Computed values

Sc2NiGa, (110) film, about 9 Å thick (on the ordered crystal's own axes), with Cu for the outermost Ni by HISS -> electronic DOS in a window of about ±0.2 eV centered on the Fermi energy 0.571 states/eV per atom